DFT results

ScPt2Sn in Cmcm / r2SCAN meta-GGA / wavelength (dip in reflectance) 440 nm / reflectance (dip in reflectance) 43 %
YPt2In7 in I4/mmm / r2SCAN meta-GGA / states at the Fermi level 0.37 per eV per atom
triclinic V3RuS6 in P-1 / r2SCAN meta-GGA / mean Bader charge (Ru) 0.70 e / mean Bader charge (V) 1.52 e / mean Bader charge (S) -0.88 e
monoclinic Zn2Ag5Ca5 in C2/m / r2SCAN meta-GGA / plasma frequency 4.04 eV / rms Fermi velocity 5.49 ×10⁵ m/s / resistivity times mean free path 17.9 ×10⁻¹⁶ Ω m² / lowest plasma frequency 3.40 eV / highest plasma frequency 4.37 eV / resistivity times mean free path along best axis 15.4 ×10⁻¹⁶ Ω m²
hexagonal AgMg3 in P63cm / r2SCAN meta-GGA / states at the Fermi level 0.30 per eV per atom
Zn2(TeO3)Cl2 in Pccn / r2SCAN+rVV10 / electron mass within layers 7.8 m_e / electron density of states mass 6.9 m_e / effective density of conduction states at 300 K 4.6e+20 per cm³ / distance to the next conduction band 0.00 eV / hole mass 2.5 m_e / hole mass within layers 2.0 m_e
rock-salt ErSb in Fm-3m / r2SCAN+rVV10 / elastic constant (C11) 171 GPa / elastic constant (C12) 18.3 GPa / elastic constant (C44) 30.1 GPa
rhombohedral In3Au3Sb in R-3 / r2SCAN meta-GGA / quadrupole coupling size (Sb) 185 MHz / highest NQR line (Sb) 55.6 MHz
tetragonal CoLaCaO4 in I4mm / r2SCAN+U shifted to the HSE06 gap / refractive index at long wavelengths 2.20 / electronic permittivity 4.85 / refractive index at 589 nm 2.30 / birefringence at long wavelengths 0.075 / birefringence at 589 nm 0.063 / Abbe number 14
Y6BiSb3Se2 in C2/m / r2SCAN+rVV10 / colour CIELAB (L*) 65 / colour CIELAB (a*) -3 / colour CIELAB (b*) -2 / colour CIELAB (C*) 4
LaIrAl5 in P4/mmm / r2SCAN meta-GGA / colour CIELAB (L*) 75 / colour CIELAB (a*) 2 / colour CIELAB (b*) 2 / colour CIELAB (C*) 3
orthorhombic ZnAg4Mg2 in Cmmm / r2SCAN meta-GGA / nearest neighbours (Ag–Zn) 2.70 Å / nearest neighbours (Mg–Ag) 2.82 Å
tetragonal Zn3Pt12Pd in P4/mmm / r2SCAN meta-GGA / colour CIELAB (L*) 87 / colour CIELAB (a*) 0.00 / colour CIELAB (b*) 7 / colour CIELAB (C*) 7
trigonal Sn2Rb2SbP in P3m1 / r2SCAN+rVV10 / nearest neighbours (Sn–P) 2.71 Å / nearest neighbours (Sn–Sb) 2.85 Å / nearest neighbours (Rb–P) 3.37 Å / nearest neighbours (Rb–Sb) 3.61 Å
monoclinic TiZr2Pb3O9 in Cm / r2SCAN meta-GGA / shear modulus 48.8 GPa / Young's modulus 129 GPa / Poisson ratio 0.32 / density 7.80 g/cm³ / hydrostatic bulk modulus 119 GPa / universal anisotropy index 1.4
tetragonal Ru2VTi3 in P4/mmm / r2SCAN meta-GGA / log moment slope with log volume 1.89 / hydrostatic bulk modulus 179 GPa
K2TlPaSe4 in P2/m / r2SCAN+rVV10 / elastic constant (C46) 5.0 GPa
tetragonal Ru2CoZrB in P4/mmm / r2SCAN meta-GGA / electrons per atom (filled shells, B 2p) 2.6 / band centre from the Fermi level (filled shells, B 2p) -4.49 eV
triclinic C17H13FO4S in P-1 / r2SCAN+rVV10 / mean Bader charge (C) 0.18 e / mean Bader charge (H) 0.07 e / mean Bader charge (O) -1.18 e / mean Bader charge (S) 1.34 e / mean Bader charge (F) -0.69 e
hexagonal InTi4C2Te in P-6m2 / r2SCAN meta-GGA / reflectance (450 nm) 44 % / reflectance (550 nm) 45 % / reflectance (633 nm) 52 % / reflectance (650 nm) 52 %
tetragonal Al6Ga2La in P4/mmm / r2SCAN meta-GGA / mean Bader charge (La) 1.35 e / mean Bader charge (Ga) -1.63 e / mean Bader charge (Al) 0.32 e
triclinic C9H13EuN4O9 in P-1 / r2SCAN+rVV10 / plasma frequency 0.30 eV / rms Fermi velocity 0.46 ×10⁵ m/s / resistivity times mean free path 369 ×10⁻¹⁶ Ω m² / lowest plasma frequency 0.06 eV / highest plasma frequency 0.52 eV / resistivity times mean free path along best axis 149 ×10⁻¹⁶ Ω m²
monoclinic GaInLa2O6 in P21/c / r2SCAN meta-GGA / electron mass (along b) 0.43 m_e / electron mass (at 6° from the normal to the ab plane) 0.55 m_e / electron mass (at 6° from a) 0.60 m_e
RbGeClF2 in P21/m / r2SCAN+rVV10 / mean Bader basin volume (Rb) 26.9 Å³ / mean Bader basin volume (Ge) 19.0 Å³ / mean Bader basin volume (Cl) 31.1 Å³ / mean Bader basin volume (F) 17.5 Å³